Simulation summary

rev-vdW-DF2//r2SCAN+rVV10 predicts that the etch step (*Si)2SiCl2 + Cl2(g) → (*Si)SiCl3 + *SiCl (Cl2 breaking the Si-Si back bond; once the site has reacted with 1 Cl2) on Si0.5Ge0.5(100)-(2×1), with one Cl on each dimer atom (at the Si that starts bonded to Cl at 2.04, Cl at 2.06, Si at 2.33 and Si at 2.33 Å, whose 2.33 Å bond breaks, 1.22 nm² cell) (remark: r2SCAN+rVV10 missed its lab check on barriers; a higher saddle may lie on the way; a lower path may exist; includes the strain of a crowded layer; one random arrangement of the alloy) has an activation energy Ea with respect to the adsorbed reactant state of 0.85 eV, a ΔE‡ measured from the separated reactants of 0.65 eV, a reverse activation barrier of 3.08 eV and an overall barrier height (largest energy of any state relative to any preceding state) of 0.85 eV.
HSE06 predicts that B replacing Si paired with Y replacing Hf in HfSiO₄ (I4₁/amd, tetragonal) (most stable configuration of each charge state) (remark: not checked against measurements) has a relaxation volume in charge state -1 with the Fermi level at the valence band maximum of 2.8 Å^3 and a relaxation volume of the defect with charge -1, electron chemical potential at the CBM of -1.2 Å^3.
LAK on r2SCAN geometries gives a Zn atom (bonded to 4 O at 1.93 to 1.98 Å) in In-Zn-O in the amorphous phase (In:Zn at. ratio 1:3) (melt-quench model no. 6, without defects) (remark: such values missed their lab check; a learned potential made the glass) a QCC C_Q for Zn-67 of 15.5 MHz.
HSE06 predicts that Ca replacing Ga paired with F at an interstitial site in wurtzite GaN (P6₃mc, hexagonal) (most stable configuration of each charge state) (remark: not checked against measurements) has a (-2/-1) defect level above the top of the valence band of 1.34 eV, a pressure coefficient of the (-1/-2) charge transition level with respect to the valence band edge of 8 meV/GPa and a pressure coefficient of the depth of the (-1/-2) charge transition level below the conduction band edge of 30 meV/GPa.
HSE06 gives Ge replacing Al paired with Ti replacing Al in w-AlN (charge +1, spin 1/2, about Cs symmetry, nucleus: Al with 4 N at 1.85 to 1.94 Å, 3.19 Å from the atom with the most spin, mean of 2 alike) (remark: the isotropic part lacks core polarization) an isotropic hyperfine parameter a for ²⁷Al of 4.66 MHz and an axial part b of the aluminum-27 hyperfine interaction (A∥ = A_iso + 2b) of 0.60 MHz.
r2SCAN gives the recoil ejection of P from the surface of bare InP(110) (kick 50° from the outward normal at a random open azimuth to the P atom, which has 3 P-In bonds to the surface and lies 0.01 Å below the highest atom, 1.47 nm² cell at 0 K) a mean length of its P–In bonds with the surface prior to the kick of 2.53 Å, an initial Bader charge of the P recoil atom of -0.80 e and an average Bader charge on the bonded In neighbours prior to recoil of 0.86 e.
PBEsol ΔSCF on HSE06 geometries predicts that a Si atom (bonded to 4 Si at 2.33 to 2.34 Å; 2.6 Å from the defect's centre; 8.9 Å into the Si from the other interface) at interstitial H (charge -1; 9.0 Å into the Si from the interface) in a stack of SiO2 on Si(001) under 1.5% biaxial compression (remark: atoms' shifts narrowly missed their lab check; one small model of the interface; the frozen core made Si's shifts 12% too large in test molecules) has a Si 2p binding energy shift with respect to the average in the interior of defect-free silicon of -0.48 eV, an initial-state contribution to the Si 2p core-level shift relative to the mean line position inside the defect-free Si of -0.44 eV and a Si 2p final-state shift, referenced to the mean peak position in the interior of the pristine Si of -0.04 eV.
LAK on r2SCAN geometries gives an O atom (bonded to 2 In and 1 Ga; 3.52 Å from the defect) at interstitial H (charge -1; as a hydroxyl; nearest metals Ga at 2.6 Å, In at 2.7 Å, In at 2.9 Å, In at 2.9 Å and Ga at 2.9 Å) in In-Ga-O in the amorphous phase (In:Ga at. ratio 1:1) (remark: such values missed their lab check; a learned potential made the glass; metals trap two of the electrons, and in HSE06 such forms are almost never as stable as charge +1) an electric quadrupole coupling constant C_Q of the O-17 nucleus of 4.71 MHz.
r2SCAN gives an O atom (bonded to 2 Ga and 1 Zn; 3.85 Å from the defect) at an O vacancy (charge +2; the missing O was bonded to 2 Ga and 1 Zn; nearest metals Zn at 2.6 Å, Zn at 3.0 Å, Ga at 3.1 Å, Ga at 3.2 Å and Ga at 3.6 Å) in Ga-Zn-O in the amorphous phase (Ga:Zn at. ratio 2:1) (remark: not checked against measurements; a learned potential made the glass; without the cell's charged background, about 0.2 eV higher per unit of positive charge; with the core hole its sign may differ) an initial-state O 1s binding energy relative to the average for oxygen in the defect-free film of -0.12 eV and a defect-induced initial-state shift in the O 1s binding energy of the same atom of 0.02 eV.
optB86b-vdW on r2SCAN geometries gives Rh at an interstitial site in Ni₃Si (Pm3̄m, cubic) (remark: not checked against measurements; it pushes an atom of Ni off its site) an E_sol(Rh) vs. bulk Rh of 3.41 eV.
r2SCAN+rVV10 gives the etch reaction LaCl3(s) + Htfac(g) → LaCl2(tfac)(g) + HCl(g) (tfac = trifluoroacetylacetonate) of LaCl₃(s) (P63/m) a net reaction energy per atom removed of 2.95 eV.
PBEsol ΔSCF on r2SCAN geometries gives Be replacing Ga paired with H at an interstitial site in beta-Ga₂O₃ (C2/m, monoclinic) (charge 0, on the Ga site with 4 O at 1.84 to 1.87 Å, atom: O with 1 H at 0.97 Å, 1 Be at 1.94 Å and 2 Ga at 2.08 Å, 1.0 Å from the defect) (remark: such values missed their lab check) an O 1s core-level shift relative to the same site in the perfect crystal of 1.50 eV and an O 1s binding energy minus its site-averaged value in the defect-free lattice of 1.28 eV.
HSE06-D3(BJ) on r2SCAN+rVV10 geometries predicts that one H₂S molecule on H-terminated porous monolayer h-BN (free-standing, ten-atom two-fused-ring pore, 8 rim atoms with one H each) (at the top of the barrier to passing through, sides of the relaxed defect inequivalent, one called upper) has a theoretical Eg at Γ (94-atom periodic sheet) of 5.47 eV.
PBE0-D3(BJ)//ωB97X-D3(BJ) gives the gas-phase protolysis InHF2 + H2 → InH2F + HF (remark: the same calculation in ωB97M-V missed its lab check on activation energies) an activation enthalpy ΔH‡ at 298 K for the singlet pathway from isolated reactants of 67.3 kJ mol⁻¹.
B2GP-PLYP-D3(BJ)//ωB97X-D3(BJ) predicts that the gas-phase dissociative ionization e⁻ + Cr(CO)4(OH2) → Cr(CO)3(OH2) + CO⁺ + 2 e⁻ (remark: not checked against measurements) has a thermochemical threshold Eth(0 K) of 15.79 eV.
PBEsol on HSE06 geometries gives Hg on Si's site in alpha-quartz SiO2 (P3221) (charge -1, spin 1/2, about C2 symmetry, nucleus: Si with 4 O at 1.59 to 1.63 Å, 3.21 Å from the atom with the most spin, mean of 2 alike) (remark: the isotropic part lacks core polarization) an isotropic part of the ²⁹Si hyperfine tensor of 5.90 MHz and a silicon-29 dipolar hyperfine coupling constant (A∥ − A_iso)/2 of -0.66 MHz.
HSE06 gives P on Al's site in InAl7N8 (Cm) (an ordered alloy, on the 2a site with 4 N neighbours at a mean 1.91 Å, with the pure elements as reservoirs) (remark: not checked against measurements) a formation energy at the VBM for charge state -2 of 13.98 eV.
r2SCAN ΔSCF on r2SCAN+rVV10 geometries gives a C atom (bonded to 2 O, and to O of the surface) of intact adsorbed CO2 on hydroxylated monoclinic HfO₂(001) surface (7.6 bridging OH/nm²) (at a coverage of 0.95/nm²) (remark: not checked against measurements; a bond of the surface opens) a C 1s binding energy shift relative to C bonded to 2 O in gas-phase CO₂ of -3.37 eV, a C 1s initial-state shift vs. C bound to 2 O in CO₂(g) of -0.71 eV and a screening contribution to the C 1s binding energy shift with respect to C bound to 2 O atoms in gaseous CO₂ of -2.66 eV.
HSE06-D3(BJ)//r2SCAN+rVV10 predicts that the reaction O-H* + SiH2Cl2 → O-SiH2Cl* + HCl (first ligand exchange) on hydroxylated monoclinic ZrO₂(1̄11) with 4.5 bridging OH/nm² (lateral cell area of 1.33 nm²) (remark: r2SCAN+rVV10 missed its lab check on barriers; a higher saddle may lie on the way; the saddle covers only part of the step) has an energy barrier measured from the adsorbed state of 0.70 eV, an apparent barrier referenced to separated reactants of -1.48 eV and a ΔE‡_overall, largest rise from any state to a subsequent one, desorption step included of 1.61 eV.
r2SCAN gives N replacing O paired with P replacing Ge in alpha-quartz GeO₂ (charge 0, C1 symmetry, local vibrational mode: the 3rd highest of 7, shared by the defect's P and N, in a phonon gap) (remark: its lab check passed, but had no case like this) a wave number within the harmonic approximation of 731 cm^-1 and a ν̃_harm (¹⁴N → ¹⁵N at the defect's N) of 723 cm^-1.
harmonic transition-state theory on RPBE//rev-vdW-DF2 predicts that Si₂H₆* → SiH₃SiH₂* + H* on Mo(321) precovered with 10.8 F/nm² (lateral cell area: 1.11 nm²) (remark: the saddle is mainly another motion than the bond's breaking) has a log10(sr) at 300 °C, with sr the reactive sticking coefficient without blocking by the layer of -8.8.
r2SCAN+rVV10 gives the reaction Al(py)* + pyridine(g) → Al(py)2* (py = pyridine) at a top Al atom (originally bonded to 5 F) on amorphous AlF3 (1.39 nm² cell) (remark: not checked against measurements; a state may be metastable; one site of one small amorphous model) a ligand uptake energy (negative = exothermic) of -1.68 eV.
harmonic transition-state theory on RPBE//rev-vdW-DF2 gives the reaction Al(Me-amd)(C2H5)2* → Al(Me-amd)(C2H5)* + C2H5* on Al-terminated NiAl(100) (Me-amd: N,N'-dimethylacetamidinate) a log10 of the backward rate constant in site⁻¹ s⁻¹ at 300 °C and unit coverages of 0.1 and a base-10 logarithm of the reactive sticking coefficient at 300 °C of -5.1.
PBEsol on r2SCAN geometries gives vacancy-mediated Pd diffusion in RuAl (Pm3̄m, cubic) (solute Pd substituted for Al plus an Al vacancy as the starting pair, whose minimum-energy configuration has Pd on the Ru site, rich conditions bounded by the pure elements or by vacancies forming spontaneously, ignoring competing phases) (remark: the same calculation in r2SCAN missed its lab check; a structure wasn't relaxed in its final electronic state; a lower, disordered structure isn't counted; an upper bound; the vacancy wasn't relaxed in its final electronic state; diffusion in real samples may be far faster) a Q with thermal equilibrium vacancies (Ru-rich limit) of 5.52 eV and a Q with thermal equilibrium vacancies (Al-rich limit) of 6.77 eV.
ωB97M-V/C-PCM//B3LYP-D4 gives the aqueous oxidation of the Si-H bond of Si-H at a corner of a ten-atom cage cut from silicon and capped with H, as on a (111) face (a cluster model of silicon) by H2SO5 (concerted oxidation pathway, 3 extra explicit waters, 1 mol L⁻¹ pre-associated etchant) (remark: this method missed its lab check; B3LYP-D4 and ωB97M-V disagree, so the saddle may be misplaced; probably too high, as this functional overestimates saddles with a long O-O bond) a Δ‡G at 25 °C (greatest increase from the reactants or any preceding local minimum) of 145.1 kJ mol⁻¹ and a decadic logarithm of the Eyring–Polanyi rate per bond in s⁻¹ at 25 °C with the pre-formed etchant complex at 1 mol dm⁻³ of -12.6.
ωB97M-V//ωB97X-D3(BJ) gives gaseous V(NtBu)Cl3 (name: (tert-butylimido)trichlorovanadium) an anion relaxation energy (E_relaxed − E_neutral geometry) of -0.58 eV.
r2SCAN+rVV10 predicts that the ligand transfer F* + SiCl3(CH3) → Cl* + SiFCl2(CH3), which hands Cl to a top Al atom (originally bonded to 4 F and 2 O) on AlOF in amorphous form (A = 1.39 nm² per surface cell) (remark: one site of one small amorphous model; the starting site has a lower form) has a length of the Cl–Al bond formed in the reaction, in the product geometry of 2.60 Å.
PBEsol predicts that anion-doped polar o-HfO₂ with 3.12% of the anion sites occupied by N and 1.56% of the O sites vacant as charge compensation ((111)-oriented film under 0% in-plane biaxial strain, Hf₃₂O₆₁N₂ cell, homogeneous polarization reversal in which the polar layers become spacers and the spacers become polar) (remark: the same calculation in r2SCAN+rVV10 missed its lab check; another path to the same state is lower; real films switch at far lower fields) has an intrinsic switching field from the maximum slope of the energy path, forward of 16.4 MV/cm and an intrinsic coercive field for backward switching, from the steepest slope of the energy path of 14.5 MV/cm.
r2SCAN + transition-state theory with a kT/h prefactor gives a normal Si-N bond close to the Si(001)/Si₃N₄ interface (1.8 Å into the amorphous Si3N4 from interface 1, total charge 0, reaction: among the atoms of Si-N + H2O, a step that breaks Si-N and O-H and forms Si-O and N-H) (remark: one path at one site in one model; a more direct path may be much lower; not checked against measurements) a log10 of the ZPE-corrected forward rate constant in s⁻¹ at 125 °C of -2.9, a log10 of the ZPE-corrected forward rate constant in s⁻¹ at 400 °C of 3.8, a log10 of the ZPE-corrected reverse rate constant in s⁻¹ at 125 °C of -5.7 and a log10 of the ZPE-corrected reverse rate constant in s⁻¹ at 400 °C of 2.1.
r2SCAN predicts that an O atom (bonded to 1 In, 1 Ga and 1 Zn; 3.25 Å from the defect) at an O vacancy (charge 0; the missing O was bonded to 1 In, 1 Ga and 2 Zn; nearest metals Zn at 1.7 Å, In at 1.7 Å, Zn at 1.8 Å, Ga at 2.4 Å and Ga at 3.6 Å) in amorphous multicomponent oxide with In, Ga and Zn cations in a mole ratio of 1:4:1 (remark: not checked against measurements; a learned potential made the glass; with the core hole its sign may differ) has an initial-state O 1s binding energy relative to the average for oxygen in the defect-free film of -0.46 eV and a defect-induced initial-state shift in the O 1s binding energy of the same atom of -0.12 eV.
TASK on r2SCAN geometries predicts that Be-doped cubic BN (F-43m) with 6.25% of the B sites substituted (5.3×10²¹ cm⁻³) (neutral dopants on a regular lattice, r2SCAN cell of the dopant-free crystal, SOC off) (remark: not checked against measurements) has a hole–dopant scattering potential (rms matrix element × cell volume) for states 1.23 Å⁻¹ apart and 0.47 eV from the band edge of 33 eV Å³.
r2SCAN on r2SCAN+rVV10 geometries predicts that an O atom (bonded to C and Si) of intact adsorbed Si(OEt)4 on structurally distorted (100)-oriented cubic TaN with a bare surface (at a coverage of 0.65/nm²) (remark: the thin slab distorts; the surface is metastable, as it has a lower form) has an atoms-in-molecules (AIM) charge on O in the ground state of -1.39 e.